{"compound": "cubic CaTiO3", "space_group": "Pm-3m", "method": "WC", "remark": "doubtful", "directional harmonic mean hole mass ⟨1/m_h*⟩⁻¹ [m_0]": 1.285}
{"compound": "ordered GeS0.25Se0.75", "space_group": "Cc", "method": "DFT-LDA", "directional harmonic mean hole mass ⟨1/m_h*⟩⁻¹ [m_0]": 0.614}
{"compound": "Na2MgZnAs2", "space_group": "P-4m2", "method": "DFT-LDA", "directional harmonic mean hole mass ⟨1/m_h*⟩⁻¹ [m_0]": 0.162, "shear modulus (VRH average) [GPa]": 25.22, "Hill-averaged Young's modulus [GPa]": 63.24, "elastic modulus C11 [GPa]": 97.47, "elastic modulus C12 [GPa]": 12.51}
{"compound": "ScInN2", "space_group": "P4/mmm", "method": "r2SCAN meta-GGA", "remark": "doubtful", "directional harmonic mean hole mass ⟨1/m_h*⟩⁻¹ [m_0]": 0.530}